the N-decorated V_O near the interface between amorphous Al2O3 and the (-201) face of β-Ga2O3 (d_int = 1.1 Å (in a-Al2O3, from interface #1)) was studied in hybrid DFT (HSE06) (remark: one site in one model; a lower structure may be missing; not checked against measurements), where its E_bind of N (isolated-atom reference, positive = stable against loss of the atom), same charge +2 with and without the atom equals 3.31 eV, its binding energy (positive if bound) relative to a free N atom (Fermi level at the VBM of β-Ga2O3) equals 3.98 eV and its binding energy (positive if bound) relative to a free N atom (Fermi level at mid-gap of β-Ga2O3) equals 3.59 eV.